Calculated properties

| Compound | Symmetry | System | Theory | Remark | Result |
|---|---|---|---|---|---|
| cassiterite (SnO2) | - | P replacing O, net spin 0 μB at charge +7 and 1 μB at charge +6, in a metastable form at charge +6 | HSE06 hybrid DFT | it has rearranged away from the named sites; one charge is never the lowest (negative U); an unsure charge correction; from an extrapolated curve; such values missed their lab check | relaxation energy in charge state +6, from the equilibrium geometry of charge state +7 0.61 eV; Huang-Rhys parameter for charge state +6, from the relaxed geometry of charge state +7 23 |
| gas-phase dissociative ionization e⁻ + RhCp(vtms)(CO) → Rh(vtms)(CO)⁺ (rearranged) + Cp + 2 e⁻ | - | vtms: vinyltrimethylsilane | PBE0-D3(BJ)//ωB97X-D3(BJ) | not checked against measurements | 0 K thermochemical threshold energy 9.87 eV |
| elementary step HI* → H* + I* on Cl/Ru(0001) (Cl precoverage 6.9 nm⁻²) | - | 1.02 nm² cell | rev-vdW-DF2 | this method missed its lab check on clean surfaces' barriers | activation energy (E_a) relative to the adsorbed reactant state 0.18 eV; E_a,rev (from separately adsorbed products) 1.42 eV |
| MgF2(110) surface | - | reaction Mg(CF3COO)* + F* + CF3COOH(g) → Mg(CF3COO)2* + HF(g) at a top Mg atom (originally bonded to 5 F), 1.58 nm² cell | HSE06-D3(BJ)//r²SCAN+rVV10 | not checked against measurements; a state may be metastable | reaction energy for uptake of the ligand 0.20 eV |
| InP | - | P on the In site, charge +1, spin 1/2, about C3v symmetry, nucleus: In with 4 P at 2.56 Å, 6.46 Å from the atom with the most spin, mean of 3 alike | PBEsol on HSE06 geometries | its structure isn't quite that of the measured centre | atomic spin population (Voronoi partitioning) 0.006 electrons |
| a-InGaO (In:Ga = 2:1) | - | In atom (bonded to 5 O; 3.51 Å from the defect) at two interstitial H from a split H2 (charge 0; as one H on metal and a hydroxyl; the metals nearest to either H are In at 1.8 Å, Ga at 2.6 Å, In at 2.7 Å, In at 2.7 Å and In at 2.8 Å) | LAK on r²SCAN geometries | such values missed their lab check, which had only other elements; a learned potential made the glass | indium-115 quadrupolar coupling C_Q 198 MHz |
| Hf at the coincidence interface of Mo(001) with TiN(001) | - | most stable site, one solute atom per 0.79 nm², matched at 8:9 surface cells, rotated by 45°, TiN strained by -0.7% and -0.7% | r2SCAN meta-GGA | an idealized interface, with no sites tried inside the TiN | shortest Hf-N distance from the solute 2.32 Å; shortest Hf-Mo distance from the solute 2.89 Å; shortest Hf-Ti distance from the solute 3.16 Å; Bader charge on the Hf solute atom 1.48 e; Hirshfeld magnetic moment of the hafnium solute 0.00 μ_B; volume of the Voronoi polyhedron around the Hf solute 18.4 Å³ |
| HfZrO4 | Pc | vacancy of O next to a vacancy of Zr, on the O site with 1 Hf + 2 Zr neighbours at a mean 2.11 Å, net spin 0 μB at charge -2 and 1 μB at charge -3 | r2SCAN meta-GGA | the host also self-traps holes; such energies were too low in their lab check | vertical emission energy for radiative capture of a hole by the defect in charge state -3 3.07 eV |
| amorphous In-Ga-Zn oxide (In:Ga:Zn = 3:2:1) | - | In atom (bonded to 5 O; 3.45 Å from the defect) at an O vacancy (charge +2; the missing O was bonded to 1 In and 2 Ga; nearest metals In at 2.3 Å, Ga at 2.3 Å, Ga at 2.4 Å, In at 2.9 Å and In at 3.4 Å) | r2SCAN meta-GGA | not checked against measurements; a learned potential made the glass; includes a lasting rearrangement of the glass; without the cell's charged background, about 0.2 eV higher per unit of positive charge; with the core hole its sign may differ | initial-state In 1s core-level binding energy shift relative to the In average in the defect-free film 0.00 eV; In 1s binding energy shift in the initial-state approximation, relative to the same atom without the defect 0.14 eV |
| amorphous Ga2O3 | - | O atom (bonded to 3 Ga; 3.18 Å from the defect) at an O vacancy with one H 2.9 Å away (charge -1; as H on metal; the missing O was bonded to 3 Ga; the metals nearest to the vacant site are Ga at 1.3 Å, Ga at 1.6 Å, Ga at 2.6 Å, Ga at 3.5 Å and Ga at 3.5 Å) | HSE06 on r²SCAN geometries | such values missed their lab check; a learned potential made the glass; metals trap two of the electrons; the sign means little, as η is near 1 | ¹⁷O quadrupole coupling C_Q (eQV_zz/h) 5.26 MHz |
| non-crystalline In–Ga–Zn oxide with [In]:[Ga]:[Zn] = 2:1:2 | - | O atom (bonded to 1 In, 1 Ga and 1 Zn; 2.67 Å from the defect) at interstitial H (charge -1; as H on metal; nearest metals In at 1.8 Å, In at 2.2 Å, Ga at 2.7 Å, Zn at 2.8 Å and Ga at 2.9 Å) | LAK on r²SCAN geometries | such values missed their lab check; a learned potential made the glass; usually not the lowest form at this charge | ¹⁷O quadrupole coupling C_Q (eQV_zz/h) 3.90 MHz |
| pristine Mo(110) | - | gain peak (mostly the symmetric stretch of H bonded to Mo and Si) in the infrared difference spectrum (after less before, reacting groups only, field normal to the surface, 20 cm-1 line width) of the step SiH2Cl* → SiH2* + Cl* (earlier: SiH2Cl2 dissociates at its bond to Cl), 1.1 nm² cell | r²SCAN+rVV10 | not checked against measurements; the product may have lower forms | ΔI_IR gained per cell (equal-height single line) 8.2 km/mol |
| breakdown of AlH(CH3)2F already adsorbed on Al/Ru-terminated RuAl(110) into AlH(CH3)F* and CH3* | - | - | RPBE//rev-vdW-DF2 | this method puts whole depositions too far uphill | reaction energy at infinite separation of the adsorbed species -0.83 eV |
| a-GaZnO (Ga:Zn = 1:2) | - | Ga atom (with a share of the trapped electrons; neighbours O at 1.90, 1.93 and 1.98 Å; nearest metal Zn at 2.46 Å; 1.5 Å from the defect) at an O vacancy (charge 0; the missing O was bonded to 1 Ga and 2 Zn; nearest metals Ga at 1.5 Å, Zn at 1.5 Å, Zn at 1.9 Å, Ga at 3.0 Å and Zn at 3.3 Å) | r2SCAN meta-GGA | not checked against measurements; a learned potential made the glass; with the core hole its sign may differ | initial-state Ga 1s core-level binding energy shift relative to the Ga average in the defect-free film 0.05 eV; Ga 1s binding energy shift in the initial-state approximation, relative to the same atom without the defect 0.13 eV |
| zircon (ZrSiO4) | - | Al replacing Si paired with a H interstitial defect, charge +1, spin 1/2, about C1 symmetry, nucleus: O with 1 Al at 1.81 Å and 2 Zr at 2.23 to 2.34 Å, with the most spin | PBEsol on HSE06 geometries | - | ¹⁷O Fermi contact term -17.7 MHz; ¹⁷O anisotropic hfi parameter (A∥ − a)/2 -68.7 MHz; e²qQ/h for ¹⁷O -6.57 MHz; atomic spin population (Voronoi partitioning) 0.472 electrons |
| Ru at the coherent interface of Rh(111) with Ru(0001) | - | most stable site, one solute atom per 0.75 nm², matched at 1:1 surface cells, rotated by 0°, Ru strained by -0.6% and -0.6% | r2SCAN meta-GGA | an idealized interface, with no sites tried inside the Ru | nearest Ru neighbor distance of the Ru solute 2.64 Å; shortest Ru-Rh distance from the solute 2.67 Å; Bader charge on the Ru solute atom 0.17 e; Hirshfeld magnetic moment of the ruthenium solute 0.00 μ_B; volume of the Voronoi polyhedron around the Ru solute 13.5 Å³ |
| a-InGaO (In:Ga = 1:2) | - | Ga atom (bonded to 4 O; 3.16 Å from the defect) at an O vacancy (charge +2; the missing O was bonded to 1 In and 3 Ga; nearest metals Ga at 1.8 Å, Ga at 2.3 Å, In at 2.8 Å, Ga at 3.2 Å and Ga at 3.5 Å) | HSE06 on r²SCAN geometries | such values missed their lab check; a learned potential made the glass | gallium-71 quadrupolar coupling C_Q 22.7 MHz |
| the aqueous cleavage of the Si-Ge bond of Si(GeH3)(OH)2-GeH3 (a cluster model of SiGe) by HF2⁻ | - | 6 further explicit waters, etchant at 1 mol/L, associative path | ωB97M-V/SMD//B3LYP-D4 | this method missed its lab check | G(reactant complex) − G(separated reactants) at 25 °C 24.5 kJ mol⁻¹; G_rel of the 1st TS (forming Si–F bond, 25 °C, zero at separated reactants) 49.1 kJ mol⁻¹; free energy of intermediate 1 (adduct) at 25 °C with respect to the separated reactants 31.0 kJ mol⁻¹; Gibbs free energy of TS2 (Si–Ge bond cleavage) relative to the separated reactants at 25 °C 41.5 kJ mol⁻¹; Gibbs energy of the 2nd intermediate with respect to the infinitely separated reactants at 25 °C (bond ruptured, new group attached to the centre) 16.9 kJ mol⁻¹; G_rel of the 3rd TS (H transfer, T = 25 °C, zero at separated reactants) 26.3 kJ mol⁻¹ |
| wurtzite GaN | P63mc | interstitial Zn, neutral | DFT (PBEsol) | - | zinc–gallium separation for the 2nd to 3rd closest neighbouring gallium atoms 2.37 Å; bond-stretching force constant between zinc and each of its 2nd to 3rd closest gallium atoms 7.4 eV/Å²; interatomic distance r between Zn and its 4th–5th closest Ga atoms 2.56 Å; bond-stretching force constant k between Zn and its 4th through 5th closest Ga atoms 3.6 eV/Å² |
| 3-atom Mg cluster on Si(100)-(2×1):H with one H on each dimer atom | - | lowest form found, unreacted with the surface | rev-vdW-DF2 | the same calculation in r2SCAN+rVV10 missed its lab check; the intact adatom is only metastable | cluster binding energy per atom vs. separated adatoms on the surface (positive = bound) 0.15 eV; energy required to detach a single atom from the cluster onto the bare surface as an isolated adatom 0.26 eV |
| SiC | P6_3mc | decohesion between adjacent (10-14) planes, 4H polytype, cut between atomic planes 0.16 Å apart, with Si outermost on one side and C on the other | r2SCAN meta-GGA | on a k-mesh that may miss the band edges | calculated bandgap at a rigid opening displacement of 1.05 Å 0.00 eV; calculated bandgap at a rigid opening displacement of 1.4 Å 0.00 eV; calculated bandgap at a rigid opening displacement of 1.9 Å 0.02 eV; calculated bandgap at a rigid opening displacement of 2.6 Å 0.00 eV; calculated bandgap at a rigid opening displacement of 3.6 Å 0.00 eV |
| aqueous cleavage of the Si-B bond of SiH2(OH)-BH3⁻ (a cluster model of boron-doped silicon) by acid hydrolysis with H3O⁺ | - | 3 further explicit waters, etchant at 1 mol/L, direct path with no adduct | ωB97M-V/SMD//B3LYP-D4 | this method missed its lab check; probably too high, as the hydronium must stay beside the bond | effective activation Gibbs energy at 25 °C (maximum rise above the lowest preceding minimum, reactants included) 71.7 kJ mol⁻¹; log10 of the pseudo-first-order Eyring rate constant per bond in s⁻¹ at 25 °C and 1 mol/L etchant 0.2; Eyring log(k_2/M⁻¹ s⁻¹) per bond at 25 °C and infinite dilution 0.2 |
| a shorted capacitor of tetragonal (P42/nmc) Hf0.5Zr0.5O2 (100) between Ni(001) electrodes | - | 8 cation planes thick, ordered alloy, clamped to the polar phase's lattice, pseudocubic indices, fourfold axis in the plane along the polar phase's long axis, fcc Ni strained to fit the film, abrupt single-domain model | r²SCAN+rVV10 | the same calculation in HSE06 missed its lab check | (φ_n,top + φ_n,bottom)/2 1.21 eV; Φ_Bp (mean of top and bottom interfaces) 3.64 eV |
| substitutional Te on the S sublattice next to an adjacent V_S in the same S sublayer of unsupported monolayer 2H-WS2 | - | - | r²SCAN+rVV10 | a lower bound, as the guest's own compounds aren't counted; not checked against measurements | E_f(q = 0), W-rich, μ_Te = μ(solid Te) 1.86 eV; E_f(q = 0), S-rich, μ_Te = μ(solid Te) 4.41 eV |
| alpha-Al2O3 | R-3c | interstitial Ir, charge +3, atom: O with 3 Al at 1.85 to 2.10 Å and 1 Ir at 1.98 Å, 2.0 Å from the defect | r2SCAN meta-GGA | metastable, as the same atoms form a lower defect | ground-state Bader charge of O -1.41 e; Bader charge difference Δq of O (defective minus pristine crystal) 0.26 e |
| porous organosilicate glass (SiCOH) with two methyl groups to three Si (modelled as Si27C18O45H54) | - | one NO molecule, at one cell's bottleneck, centred 2.6 Å from the nearest atom of the undisturbed glass, closest contact N to H 2.72 Å | PBE0-D3(BJ) on r²SCAN+rVV10 geometries | not checked against measurements; the glass is a bond-switching model; the search can miss sites where the gas takes an electron or reacts; the top is approximate, as no saddle converged | activation energy of permeability (peak of the lowest-barrier path across the glass, gas-phase reference) -0.13 eV; percolation barrier for diffusion through the glass, measured from the deepest site 0.07 eV |
| hydroxylated α-cristobalite SiO2(101) (single silanols, 4.9 OH/nm²) | - | band of the torsion of OH bonded to Hf (one mode per cell) at the reacting site before the step Hf-O-H* + TiCl4 → Hf-O-TiCl3* + HCl (earlier: HfCl4 binds at O-H and loses Cl as HCl, then H2O replaces the grafted group's Cl with OH, releasing HCl (three times)), 1.6 nm² cell | rev-vdW-DF2 | such values missed their lab check in r2SCAN+rVV10; less sure, as it couples to atoms that were held | harmonic vibrational frequency 419 cm⁻¹ |
| Si-H bond scission in Si(SiH3)2(OH)-H by HF2⁻ and NH4⁺ in aqueous solution (model of silicon) | - | 3 further explicit waters, etchant at 1 mol/L, its parts already together, associative path | LC-ωPBE-D3(BJ)/SMD//B3LYP-D4 | this method missed its lab check | effective activation Gibbs energy at 25 °C (maximum rise above the lowest preceding minimum, reactants included) 74.7 kJ mol⁻¹; log10 of the pseudo-first-order Eyring rate constant per bond in s⁻¹ at 25 °C and 1 mol/L preassociated etchant -0.3 |
| cubic BAs | F-43m | interstitial H, charge -1, C3v symmetry, local vibrational mode: the highest of 4, mainly a stretch of B-H | RPBE at r²SCAN's lattice | - | harmonic frequency calculated in the 64-atom host supercell with one k-point 2234 cm⁻¹ |
| cubic In2O3 | - | Be replacing In, C2-symmetric In site, charge +3, Be relaxed off the site, no free-carrier scattering | PBEsol (partly with r²SCAN force constants) + T-matrix and Boltzmann transport | the same calculation in r2SCAN missed its lab check on dopants that give free carriers; the defect's scattering is probably a little low | κ_lat(300 K) at a defect concentration of 1×10¹⁷ cm⁻³ 12.8 W/m·K; lattice component of the thermal conductivity at 300 K with 1 × 10¹⁸ defects per cm³ 12.7 W/m·K; phonon contribution to the thermal conductivity at 300 K with 1 × 10¹⁹ defects per cm³ 12.3 W/m·K; lattice heat conductivity for 1 × 10²⁰ defects per cubic centimetre at 300 K 9.64 W/m·K; κ_lat(300 K) at a defect concentration of 1×10²¹ cm⁻³ 5.07 W/m·K |
| reaction Co(tmeda)Cl2* → Co(CH3N(CH3)CH2CHN(CH3)CH3)Cl2* + H* on Si-terminated CoSi2(111) precovered with 6.1 Co per nm² | - | 1.49 nm² cell, tmeda: tetramethylethylenediamine | optB88-vdW//rev-vdW-DF2 | the same calculation in rev-vdW-DF2 missed its lab check on clean surfaces' barriers; the barrier may be too high, as the path starts above the reactants' lowest state; the clean surface was searched harder than the layer; the clean surface's value is doubtful | transition-state energy relative to that on the clean surface, both referenced to the gas phase 0.15 eV |
| ferroelectric orthorhombic HfO2 | - | F replacing O paired with F replacing O, charge -1, spin 1/2, on the O site with 3 Hf at a mean 2.10 Å and the O site with 4 Hf at a mean 2.18 Å, about C1 symmetry, nucleus: Hf with 5 O at 2.10 to 2.21 Å and 2 F at 2.12 to 2.20 Å, 3.44 Å from the atom with the most spin | r²SCAN on HSE06 geometries | this charge is never the stable one; the electron may be partly the host's own | atomic spin population (Voronoi partitioning) 0.174 electrons |